the reaction CH3CH2I* → C2H5* + I* on Ru(0001) precovered with 1.3 dmpd per nm², 1.59 nm² cell, dmpd: 2,4-dimethylpentadienyl / harmonic transition-state theory on rev-vdW-DF2 (remark: this method missed its lab check on clean surfaces' barriers; any barrier to entering the layer is left out; further bonds break past the saddle) / log10 of the reactive sticking probability at 300 °C, assuming no blocking by the layer 0.0
HCOOH* → HCO* + OH* on C₆H₆-precovered Mo(110) (1.7 C₆H₆/nm²), 1.75 nm² cell / harmonic transition-state theory on optB88-vdW//rev-vdW-DF2 (remark: the same calculation in rev-vdW-DF2 missed its lab check on clean surfaces' barriers; any barrier to entering the layer is left out) / log10 of the reactive sticking probability at 300 °C, assuming no blocking by the layer 0.0
CH₃OH* dissociation to CH₃O* + H* on CO/Ir(111) with 3.9 CO species/nm², 1.03 nm² cell / harmonic transition-state theory on RPBE//rev-vdW-DF2 (remark: any barrier to entering the layer is left out) / log10 of the reactive sticking probability at 300 °C, assuming no blocking by the layer -13.0
reaction Rh(MeCp)(chd)* → Rh(cyclo[CH2CHCHCHCHCH])(MeCp)* + H* on Rh(211) precovered with 7.9 NH per nm², 1.78 nm² cell, chd: 1,3-cyclohexadiene / harmonic transition-state theory on RPBE//rev-vdW-DF2 (remark: the barrier may be too low, as DFT didn't follow the whole path; may be too fast, as any rise to the separated fragments isn't counted) / log10 of the reactive sticking probability at 300 °C, assuming no blocking by the layer -47.7
reaction Co(tmeda)Cl2* → Co(CH3N(CH2)CH2CH2N(CH3)CH3)Cl2* + H* on Co/Si-terminated CoSi(100) precovered with 5.1 CH3 per nm², 1.56 nm² cell, tmeda: tetramethylethylenediamine / harmonic transition-state theory on RPBE//rev-vdW-DF2 (remark: the barrier may be too low, as DFT didn't follow the whole path; may be too fast, as any rise to the separated fragments isn't counted) / log10 of the reactive sticking probability at 300 °C, assuming no blocking by the layer -23.6
AlI₃* → AlI₂* + I* on Al/Sc-terminated Al₃Sc(111) with 2.5 Me-amd per nm², 2.03 nm² cell, Me-amd: N,N'-dimethylacetamidinate / harmonic transition-state theory on optB88-vdW//rev-vdW-DF2 (remark: the same calculation in rev-vdW-DF2 missed its lab check on clean surfaces' barriers; may be too fast, as any rise to the separated fragments isn't counted) / log10 of the reactive sticking probability at 300 °C, assuming no blocking by the layer 0.0
SiH₃CH₃* → SiH₂CH₃* + H* on C-precovered, Si-terminated Mo₃Si(110) (11.1 C/nm²), 1.35 nm² cell / harmonic transition-state theory on rev-vdW-DF2 (remark: this method missed its lab check on clean surfaces' barriers; the layer has a lower arrangement that the search missed; the surface itself rearranges; counts from the reactant's rearranged layer; may include a further rebuilding of the surface; any barrier to entering the layer is left out) / log10 of the reactive sticking probability at 300 °C, assuming no blocking by the layer -4.2
the reaction RuCl4* → RuCl3* + Cl* on Ru/Si-terminated CsCl-type RuSi(110) precovered with 4.1 N(CH3)2 per nm², 0.97 nm² cell / harmonic transition-state theory on optB88-vdW//rev-vdW-DF2 (remark: the same calculation in rev-vdW-DF2 missed its lab check on clean surfaces' barriers; the saddle has no imaginary mode on a rigid slab; the surface itself rearranges; the layer rearranges into a higher form than its reference, and a lower one may exist; any barrier to entering the layer is left out; may be too fast, as any rise to the separated fragments isn't counted) / log10 of the reactive sticking probability at 300 °C, assuming no blocking by the layer 0.0
surface reaction Si₃H₈(a) → SiH₃SiH₂(a) + SiH₃(a) on Si-terminated NbSi₂(10-12) with Cl preadsorbed at 9.1 atoms nm⁻², 1.53 nm² cell / harmonic transition-state theory on RPBE//rev-vdW-DF2 (remark: the layer has a lower arrangement that the search missed; the surface itself rearranges; the layer rearranges into a higher form than its reference, and a lower one may exist; the search may have missed a lower arrangement of the layer; may include a further rebuilding of the surface; getting through the layer probably has a higher barrier; only an estimate, as no saddle converged) / log10 of the reactive sticking probability at 300 °C, assuming no blocking by the layer -32.0
reaction Ni(iPr-dad)2* → Ni(CH3CH(CH3)NCHCHNC(CH3)CH3)(iPr-dad)* + H* on Al/Ni-terminated NiAl(110) precovered with 21.9 Ni per nm², 1.64 nm² cell, iPr-dad: 1,4-diisopropyl-1,4-diazabutadiene / harmonic transition-state theory on RPBE//rev-vdW-DF2 (remark: may be too fast, as any rise to the separated fragments isn't counted) / log10 of the reaction probability per gas-surface collision at 300 °C -21.3
dissociation of adsorbed MoO₂Cl₂ into MoO₂Cl* and Cl* on Si-terminated MoSi₂(112) (tetragonal phase) bearing 4.0 N(CH₃)₂ per nm², 1.24 nm² cell / harmonic transition-state theory on RPBE//rev-vdW-DF2 (remark: the saddle has no imaginary mode on a rigid slab; the surface itself rearranges; any barrier to entering the layer is left out; may be too fast, as any rise to the separated fragments isn't counted) / log10 of the reactive sticking probability at 300 °C, assuming no blocking by the layer -7.8
reaction NiCp(NO)* → Ni(Cp)* + NO* on Ni-terminated δ-Ni2Si(100) (axes b < a < c) precovered with 2.9 N(CH3)2 per nm², 1.05 nm² cell / harmonic transition-state theory on RPBE//rev-vdW-DF2 (remark: the barrier may be too high, as the path starts above the reactants' lowest state; the layer rearranges into a higher form than its reference, and a lower one may exist; may be too fast, as any rise to the separated fragments isn't counted) / log10 of the reactive sticking probability at 300 °C, assuming no blocking by the layer -13.2
AlCl₃* → AlCl₂* + Cl* on I-precovered, Al-terminated Al₃Ta(110) (5.7 I/nm²), 1.4 nm² cell / harmonic transition-state theory on RPBE//rev-vdW-DF2 (remark: any barrier to entering the layer is left out; may be too fast, as any rise to the separated fragments isn't counted) / log10 of the reactive sticking probability at 300 °C, assuming no blocking by the layer -11.5
reaction SiH3N(CH3)2* → N(CH3)2* + SiH3* on Si-terminated PtSi(011) (axes b < a < c) precovered with 3.8 N(CH3)2 per nm², 1.58 nm² cell / harmonic transition-state theory on rev-vdW-DF2 (remark: this method missed its lab check on clean surfaces' barriers; any barrier to entering the layer is left out; may be too fast, as any rise to the separated fragments isn't counted) / log10 of the reactive sticking probability at 300 °C, assuming no blocking by the layer -7.5
splitting of surface-bound Al(CH₃)₂Cl into surface-bound Al(CH₃)₂ and Cl on the Al/Co-terminated (110) face of CoAl already carrying 14.3 adsorbed aluminum atoms per square nanometer, 0.91 nm² cell / harmonic transition-state theory on optB88-vdW//rev-vdW-DF2 (remark: the same calculation in rev-vdW-DF2 missed its lab check on clean surfaces' barriers; further bonds break past the saddle) / log10 of the reaction probability per gas-surface collision at 300 °C 0.0
reaction Co(EtCp)2* → Co(EtCp)* + (EtCp)* on Si-terminated CoSi2(111) precovered with 5.4 Cl per nm², 1.49 nm² cell / harmonic transition-state theory on r²SCAN+rVV10//rev-vdW-DF2 (remark: the same calculation in rev-vdW-DF2 missed its lab check on clean surfaces' barriers; the saddle has no imaginary mode on a rigid slab; any barrier to entering the layer is left out; DFT didn't follow the whole path; the saddle is mainly another motion than the bond's breaking; may be too fast, as any rise to the separated fragments isn't counted) / log10 of the reactive sticking probability at 300 °C, assuming no blocking by the layer -5.9